Relaxed structures from a DFT study of cleavage through a sheet of Cu on Mo sites in the (100) plane of Mo (Im-3m); 2.52 Cu per nm² or 1 per 4 primitive cells of the plane, neutral cell, cut between atomic planes 1.58 Å apart

They can include metastable forms, forms that only their symmetry keeps from distorting, and reference structures, such as a clean host or a free molecule. Many lattices were held, and may come from another functional. Learned potentials proposed many of the starting structures, and made any amorphous part.

A slab (1 Cu and 39 Mo atoms), relaxed in r2SCAN with the first 8 atoms held:
40
Lattice="6.3028 0 0 0 6.3028 0 0 0 26.7" pbc="T T F"
Mo 1.576 1.575 12.553
Mo 4.727 1.575 12.553
Mo 1.576 4.727 12.553
Mo 4.727 4.727 12.553
Mo 0 0 14.128
Mo 3.152 0 14.128
Mo 0 3.151 14.128
Mo 3.152 3.151 14.128
Mo 1.401 1.4 6.363
Mo 4.899 1.743 6.363
Mo 4.553 4.553 6.365
Mo 1.744 4.898 6.363
Mo 3.159 0.006 7.797
Mo 3.138 3.138 7.793
Mo 0.007 3.158 7.797
Mo 6.293 6.292 7.8
Mo 1.572 1.572 9.407
Mo 4.729 1.577 9.408
Mo 1.577 4.728 9.408
Mo 4.723 4.722 9.408
Mo 3.149 3.149 10.955
Mo 6.302 3.149 10.963
Mo 3.149 6.302 10.963
Mo 6.299 6.299 10.968
Mo 1.581 1.581 15.729
Mo 4.726 1.578 15.727
Mo 1.578 4.725 15.727
Mo 4.727 4.726 15.728
Mo 0.001 0.001 17.239
Mo 3.154 0.002 17.252
Mo 0.002 3.154 17.252
Mo 3.154 3.153 17.298
Mo 1.559 1.559 18.904
Mo 4.749 1.56 18.902
Mo 1.56 4.749 18.902
Mo 4.747 4.747 18.904
Mo 3.157 0.013 20.238
Mo 0.014 3.157 20.238
Cu 3.154 3.154 20.233
Mo 6.292 6.291 20.242

A periodic cell of the crystal with a sheet of the guest (CuMo39), relaxed in r2SCAN with its height free:
{"group": "P4/mmm", "cell": {"a": 6.303, "c": 15.704}, "sites": [["Cu", "1d", 0.5, 0.5, 0.5], ["Mo", "1b", 0, 0, 0.5], ["Mo", "2e", 0, 0.5, 0.5], ["Mo", "2g", 0, 0, 0.1003], ["Mo", "2g", 0, 0, 0.2995], ["Mo", "2h", 0.5, 0.5, 0.1013], ["Mo", "2h", 0.5, 0.5, 0.3046], ["Mo", "4i", 0, 0.5, 0.1], ["Mo", "4i", 0, 0.5, 0.3003], ["Mo", "4j", 0.25, 0.25, 0], ["Mo", "8r", 0.2477, 0.2477, 0.4001], ["Mo", "8r", 0.2502, 0.2502, 0.2005]]}
